First-principles data

compound; case; functional; remark; core-level shift (CLS) of In 3d5/2 relative to indium coordinated by 3 C in a free trimethylindium molecule [eV]; In 3d5/2 core-level shift, initial-state term, relative to In with 3 C neighbors in gaseous In(CH3)3 [eV]; final-state part of the In 3d5/2 CLS vs. In bonded to 3 C in gas-phase trimethylindium [eV]
hydroxylated bixbyite In2O3(111) substrate with 3.4 × 10¹⁴ bridging OH groups/cm²; "In atom (in CH4InO; bonded to O and C, and to 2 O of the surface) of the adsorbed product of the step O-InMe2* + H2O → O-InMe(OH)* + CH4 (earlier: InMe3 binds at O-H and loses Me as CH4), coverage 0.56 per nm²"; r²SCAN ΔSCF on r²SCAN+rVV10 geometries; "not checked against measurements; the product may have lower forms"; -1.25; -0.31; -0.94